Calculated properties

crystal; space group; theory; remark; result
AsSb₄Se₃Y₈; R-3m, no. 166; r2SCAN+rVV10; -; "L* (CIELAB colour) 63; a* value 0.00; CIELAB yellow-blue coordinate b* -4; chroma C* 4"
zinc beryllium selenide (ZnBeSe₂); P-4m2, no. 115; r2SCAN; -; "3d-projected electron count per Zn site in the occupied bands 10; normalized first moment of the occupied Zn 3d projected density of states about the VBM -6.46 eV; 4p-projected electron count per Se site in the occupied bands 4.8; normalized first moment of the occupied Se 4p projected density of states about the VBM -2.72 eV"
NaBaHgAs; F-43m; r2SCAN+rVV10 shifted to the HSE06 gap; -; "long-wavelength index of refraction 4.02; electronic dielectric constant 16.2; real refractive index (589 nm) 4.17; photon energy hν at the 1 per micron onset of direct absorption 1.39 eV; theoretical absorption onset energy minus bandgap 0.28 eV; photon energy hν at the 10 per micron onset of direct absorption 1.43 eV"
Cl₄DyH₂Tm; P-6m2, no. 187; r2SCAN+rVV10 shifted to the HSE06 gap; -; "n⊥c (λ = 589 nm) 2.04; RI at 589 nm (along c) 1.91"
magnesium manganese chromium sulfide (Mg₂MnCr₃S₈); R-3m, no. 166; r2SCAN; -; DOS(EF) 0.20 per eV per atom
Ba₃LaAg₄ intermetallic; Pm, no. 6; r2SCAN; -; "mean Bader atomic volume of barium 32.4 Å3; mean Bader atomic volume of lanthanum 30.6 Å3; mean Bader atomic volume of silver 35.8 Å3"
Bi₂OS₂; Ibam, no. 72; r2SCAN shifted to the HSE06 gap + SOC; -; "theoretical absorption onset energy minus bandgap 0.29 eV; photon energy hν at the 10 per micron onset of direct absorption 1.98 eV; α_dir(589 nm) 16 per μm; photovoltaic efficiency limit of a 0.5 μm film from direct optical transitions 22.2 %"
hexagonal praseodymium hydroxide; -; r2SCAN; 4f levels left out; "pressure coefficient of the band gap dE_g/dP 44.7 meV/GPa; theoretical bandgap volume deformation potential αV -3.02 eV; theoretical hydrostatic deformation potential of the lowest direct gap (dE/d ln V) -3.02 eV; bulk modulus B 67.5 GPa"
AgC₂MgO₆; P-1, no. 2; r2SCAN; -; "electron effective mass for density of states calculations 16 mₑ; CB effective density of states at room temperature 1.5e+21 cm^-3; ΔE to next CB (same spin) 4.13 eV; hole effective mass mp* 3.9 mₑ; effective hole mass for density of states calculations 5.9 mₑ; NV (300 K) 3.6e+20 cm^-3"
YCu₄Sn intermetallic; F-43m, no. 216; r2SCAN; -; "5p-projected electron count per Sn site in the occupied bands 3.2; occupied Sn 5p band center relative to the Fermi level -3.85 eV"
lanthanum gold germanide (La₂Au₃Ge₅); Ibam, no. 72; r2SCAN; -; "mean Bader atomic volume of lanthanum 22.8 Å3; mean Bader atomic volume of gold 24.0 Å3; mean Bader atomic volume of germanium 19.0 Å3"
CeFeSi; P4/nmm; r2SCAN; -; "Ce 5d PDOS at EF (states/eV/Ce atom) 0.59; Ce 4f PDOS at EF (states/eV/Ce atom) 1.21; Fe 3d PDOS at EF (states/eV/Fe atom) 0.59; Si 3p PDOS at EF (states/eV/Si atom) 0.19"
CuAg₂ intermetallic; I4/mmm, no. 139; r2SCAN; -; K0 115 GPa
C6H12O2; P-1; r2SCAN+rVV10; -; "mean Bader atomic volume of carbon 8.2 Å3; mean Bader atomic volume of hydrogen 6.8 Å3; mean Bader atomic volume of oxygen 15.5 Å3"
barium zirconium vanadium oxide (BaZrV₂O₈); P-3m1, no. 164; r2SCAN; -; "electric field gradient Vzz at Ba -15.2 ×10²¹ V/m²; electric field gradient asymmetry η at the barium nucleus 0.00; Ba quadrupolar coupling magnitude 86.7 MHz; highest-frequency Ba NQR line 43.4 MHz; electric field gradient Vzz at Zr -7.49 ×10²¹ V/m²; electric field gradient asymmetry η at the zirconium nucleus 0.00"
Zr2Cu; I4/mcm; r2SCAN; -; "ε2^inter(3 eV) 12; ε2^inter(5 eV) 7.0"
BaLaF5; C2/c; r2SCAN; -; V/N 16.5 A^3/atom
KIn2TaCl8; P-1; r2SCAN + SOC; -; r2SCAN+SOC band gap 0.84 eV
magnesium boride (MgB); R-3m, no. 166; r2SCAN; -; "B quadrupolar coupling magnitude 1.66 MHz; highest-frequency B NQR line 0.831 MHz"
Ba₃Rh₂Al₃ intermetallic; Pnma, no. 62; r2SCAN; -; "shortest Rh–Al bond length 2.49 Å; shortest Ba–Rh bond length 3.07 Å; shortest Ba–Al bond length 3.09 Å"
FeMg₃O₈Si₂; P2₁/c, no. 14; HSE06; -; maximum absolute local magnetic moment on Fe (atomic-sphere integration) 3.49 μB
rubidium sodium gold hydride (RbNaAuH₃); P6₃/mmc, no. 194; r2SCAN; -; "electron effective mass for density of states calculations 0.92 mₑ; CB effective density of states at room temperature 2.2e+19 cm^-3; spacing of the two lowest CBs 0.14 eV; hole effective mass mp* 0.99 mₑ; effective hole mass for density of states calculations 2.5 mₑ; NV (300 K) 1e+20 cm^-3"
Ba2SrZn2Ga2; R-3m; r2SCAN+rVV10; -; "4p-projected electron count per Ga site in the occupied bands 3.5; occupied Ga 4p band center relative to the Fermi level -1.53 eV"
AcCr3(BO3)4; R32; r2SCAN+U shifted to the HSE06 gap; -; "photon energy hν at the 1 per micron onset of direct absorption 5.03 eV; theoretical absorption onset energy minus bandgap 0.15 eV; photon energy hν at the 10 per micron onset of direct absorption 5.39 eV; α_dir(589 nm) 0.00 per μm; photovoltaic efficiency limit of a 0.5 μm film from direct optical transitions 0.0 %"